DFT results

ZrSi2 (Cmcm), off-center F on Si's site, the 4c Si site whose nearest neighbor is Si at 2.60 Å
functional: PBEsol
remark: not checked against measurements
formation energy relative to that of F's most stable site (extreme Zr-rich limit, where a native defect costs no energy): 0.11 eV
formation energy relative to that of F's most stable site (extreme Si-rich limit, where a native defect costs no energy): 1.45 eV
formation energy relative to that of F's most stable site (chemical potentials midway between their two extremes): 0.11 eV

gas-phase dissociation ZnEt(NiPr2)⁻ → ZnEt⁻ + NiPr2
functional: ωB97M-V//ωB97X-D3(BJ)
remark: not checked against measurements; the ion is at best metastable
dissociation energy at 0 K: 1.85 eV

amorphous form of InGaZnO<sub>4</sub>, Zn atom (bonded to 5 O; 2.72 Å from the defect) at interstitial H (charge -1; as H on metal; nearest metals Zn at 1.6 Å, Zn at 1.8 Å, Ga at 2.6 Å, Zn at 2.7 Å and In at 3.2 Å)
functional: HSE06 on r2SCAN geometries
remark: such values missed their lab check; a learned potential made the glass; usually not the lowest form at this charge; the sign means little, as η is near 1
quadrupole coupling C_Q of ⁶⁷Zn: 18.4 MHz

the gas-phase ion-pair formation e⁻ + NO2 → NO⁺ + O⁻ + e⁻
functional: PBE0-D3(BJ)//ωB97X-D3(BJ)
remark: not checked against measurements
thermochemical threshold energy at 0 K: 11.57 eV

amorphous In-Ga oxide (In:Ga = 1:2), O atom (bonded to 2 In and 2 Ga at 1.87 to 2.28 Å), defect-free, quenched sample 1
functional: HSE06 on r2SCAN geometries
remark: such values missed their lab check; a learned potential made the glass
quadrupole coupling C_Q of ¹⁷O: 2.54 MHz

zinc-blende GaAs (F-43m), interstitial As, charge 0, spin 1/2, about Cs symmetry, nucleus: As with 1 As at 2.38 Å and 3 Ga at 2.38 to 2.59 Å, part of the defect, 2.38 Å from the atom with the most spin
functional: HSE06
remark: the isotropic part lacks core polarization; in a test radical the isotropic part was over 25% off the all-electron value
isotropic ⁷⁵As hyperfine coupling a: -24.2 MHz
axial ⁷⁵As hyperfine coupling b (A∥ = a + 2b): 87.8 MHz

atomic S adsorbed on bare CoSi2(111), ending in a Si-Co-Si trilayer, coverage 0.91 per nm²
functional: r2SCAN+rVV10
remark: not checked against measurements; a bond of the surface opens
adsorption energy (negative if bound): -4.91 eV

Zr<sub>5</sub>CuSb<sub>3</sub> (P6<sub>3</sub>/mcm), r2SCAN structure
functional: LAK
product ρλ of resistivity and mean free path (constant mean free path, along a): 39.9 ×10⁻¹⁶ Ω m²
product ρλ of resistivity and mean free path (constant mean free path, along c): 12.9 ×10⁻¹⁶ Ω m²
product ρλ of resistivity and mean free path (constant mean free path, from the conductivity's mean over directions): 23.5 ×10⁻¹⁶ Ω m²

(111) superlattice composed of the perovskites SrTiO<sub>3</sub> and CaTiO<sub>3</sub>, 1 and 3 cation planes in turn, stress-free, space group P21
functional: DD-PBE0 on r2SCAN+rVV10 geometries
remark: not checked against measurements
calculated band gap: 3.81 eV

the gas-phase ion-pair formation e⁻ + RuO2 → RuO⁺ + O⁻ + e⁻
functional: B2GP-PLYP-D3(BJ)//ωB97X-D3(BJ)
remark: not checked against measurements; a ground state's spin is unsure
thermochemical threshold energy at 0 K: 12.64 eV

gaseous MoCp2(OMe)2⁻, quartet, rearranged, anion of: bis(cyclopentadienyl)dimethoxomolybdenum
functional: ωB97M-V//ωB97X-D3(BJ)
remark: a ground state's spin is unsure
electronic energy of the doublet relative to the quartet: 0.11 eV

zinc blende Si<sub>0.5</sub>Ge<sub>0.5</sub> (F-43m), O–H defect pair (O<sub>i</sub>–H<sub>i</sub>), an ordered alloy, charge 0, spin 1/2, about Cs symmetry, nucleus: H with 1 Si at 1.52 Å, part of the defect, 4.59 Å from the atom with the most spin
functional: DD-PBE0 on HSE06 geometries
remark: this charge is never the stable one
isotropic ¹H hyperfine coupling a: 0.09 MHz
axial ¹H hyperfine coupling b (A∥ = a + 2b): 0.51 MHz
net spin on the atom (in its Voronoi cell): 0.005 electrons

quartz (silicon(IV) oxide) (P3<sub>2</sub>21), Se substitutional on O (SeO), charge +1, spin 1/2, about C1 symmetry, nucleus: O with 2 Si at 1.62 to 1.63 Å, 3.25 Å from the atom with the most spin
functional: HSE06
principal ¹⁷O hyperfine value (smallest in size): -7.11 MHz
principal ¹⁷O hyperfine value (middle in size): -7.15 MHz
principal ¹⁷O hyperfine value (largest in size): -15.4 MHz
core-polarization part of the isotropic ¹⁷O hyperfine coupling: 1.94 MHz

SiCl<sub>2</sub> adsorbed on the Si-terminated (10-11) surface of hexagonal MoSi<sub>2</sub>
functional: RPBE//rev-vdW-DF2
remark: the same calculation in rev-vdW-DF2 missed its lab check on binding energies; some starts fell apart, so it may be short-lived
harmonic free energy of adsorption at 10 Pa (200 °C): -0.29 eV
harmonic free energy of adsorption at 10 Pa (300 °C): -0.03 eV
harmonic free energy of adsorption at 10 Pa (400 °C): 0.22 eV

clean Cu(111), reaction [C5H7O2]* + Zr(NMe2)4 → NMe2* + [C5H7O2]Zr(NMe2)3* (Zr(NMe2)4 = tetrakis(dimethylamido)zirconium) at a full inhibitor layer of acetylacetone (enol) (bound by Hacac → C5H7O2* + ½ H2; 2.7 per nm²), 1.48 nm² cell, gas at 10 Pa
functional: transition-state theory on optB88-vdW//r2SCAN+rVV10
remark: not checked against measurements; from a constrained structure, not a true saddle; with estimated vibrations
Arrhenius activation energy of the reaction from the adsorbed state (250 °C): 0.31 eV
log10 of the rate constant of the reaction from the adsorbed state in s⁻¹ (250 °C): 6.2
log10 of the forward rate per site in s⁻¹, ignoring the reverse reaction (250 °C): -1.1

β-gallium sesquioxide, Pt substitutional on Ga (PtGa), on the Ga site with 6 O neighbours at a mean 2.00 Å, net spin 0 μB at charge +1 and 1 μB at charge 0
functional: DD-r2SCAN
mass-weighted displacement ΔQ between the charge states (+1/0): 2.32 amu^½ Å
largest displacement of an atom between the charge states (+1/0): 0.28 Å

the gas-phase addition WO2Cl2 + BH3 → WH(O)(BH2O)Cl2
functional: transition-state theory with Eckart tunneling on CCSD(T)//ωB97X-D3(BJ)
remark: not checked against measurements; in ωB97M-V at 300 °C it's limited by collisions, so only an upper bound; overstated, as the saddle lies below the reactants; may be far slower at low pressure; its basis overbinds saddles with such heavy atoms, so the barrier is probably too low
log10 of the rate constant in cm³ molecule⁻¹ s⁻¹ (100 °C, high-pressure limit): -9.2
log10 of the rate constant in cm³ molecule⁻¹ s⁻¹ (200 °C, high-pressure limit): -9.2
log10 of the rate constant in cm³ molecule⁻¹ s⁻¹ (300 °C, high-pressure limit): -9.1
log10 of the rate constant in cm³ molecule⁻¹ s⁻¹ (400 °C, high-pressure limit): -9.2

magnesium monoxide, migration of the Sn<sub>Mg</sub>–V<sub>Mg</sub> pair, path: the lowest for long-range travel, charge 0
functional: PBEsol
remark: not checked against measurements
lowest principal value of the saddle's elastic dipole less the ground state's orientation average (positive if it expands the crystal): -5.1 eV
middle principal value of the saddle's elastic dipole less the ground state's orientation average (positive if it expands the crystal): -5.0 eV
highest principal value of the saddle's elastic dipole less the ground state's orientation average (positive if it expands the crystal): 16.1 eV

zinc blende AlN doped with 33.3% Sc on the cation sites, stress-free, one quasi-random Al32Sc16N48 cell
functional: r2SCAN
remark: not checked against measurements
energy relative to the wurtzite phase: 49.1 meV per formula unit

gas-phase reaction ReBr6 → ReBr5 + Br
functional: r2SCAN-D4//PBE0-D3(BJ)
remark: spin-orbit coupling is treated only roughly
bond dissociation enthalpy at 298 K: 98.5 kJ/mol

monoclinic (P21/c) HfO2 with La on 6.25% of the cation sites and compensating vacancies on 1.56% of the O sites, clamped to the polar phase's (001) plane at -3% biaxial strain, in its own lowest orientation, one quasi-random Hf30La2O63 cell
functional: r2SCAN
remark: not checked against measurements
shortest edge of the pseudocubic cell: 4.905 Å
middle edge of the pseudocubic cell: 5.123 Å
longest edge of the pseudocubic cell: 5.423 Å

In-Zn-O in the amorphous phase (In:Zn at. ratio 1:5), O atom (of those within 4 Å) whose 1s level changes most at an O vacancy (charge 0)
functional: HSE06 on r2SCAN geometries
remark: such values missed their lab check; a learned potential made the glass; some sites may ionize in a larger cell
size of the quadrupole coupling C_Q of ¹⁷O (mean over 8 sites): 2.86 MHz
size of the quadrupole coupling C_Q of ¹⁷O (lowest of 8 sites): 1.33 MHz
size of the quadrupole coupling C_Q of ¹⁷O (highest of 8 sites): 4.46 MHz
scatter (1σ) of the size of the quadrupole coupling C_Q of ¹⁷O (over 8 sites): 1.15 MHz
size of the quadrupole coupling C_Q of ¹⁷O (mean over the 3 sites where it's bonded to 1 In and 3 Zn): 3.45 MHz
size of the quadrupole coupling C_Q of ¹⁷O (mean over the 3 sites where it's bonded to 4 Zn): 2.25 MHz

reaction AlH3(N(CH3)3)* → AlH3* + N(CH3)3* on Mo(110) precovered with 10.7 F per nm², 1.12 nm² cell
functional: harmonic transition-state theory on rev-vdW-DF2
remark: this method missed its lab check on clean surfaces' barriers; the layer rearranges into a higher form than its reference, and a lower one may exist; an adsorbed state may be short-lived; it may split as it lands; the layer has a lower arrangement that the search missed; the barrier may be too high, as the path starts above the reactants' lowest state; only an estimate, as no saddle converged; may be too fast, as any rise to the separated fragments isn't counted
log10 of the forward rate constant in s⁻¹ (200 °C): -5.4
log10 of the forward rate constant in s⁻¹ (300 °C): -2.1
log10 of the forward rate constant in s⁻¹ (400 °C): 0.2

4H-carborundum (P6<sub>3</sub>mc), Au substitutional on Si (AuSi), 4H polytype, hexagonal (h) Si site, charge -1, 2 unpaired electrons
functional: r2SCAN + T-matrix
remark: not checked against measurements; the defect's scattering is probably a little low; a weak resonance can come from the cell's size; leaves out scattering by the defect's spin or reorientation; the force constants are rough; sensitive to a small gap between the defect's levels
resonant phonon-scattering frequency: 2.2 THz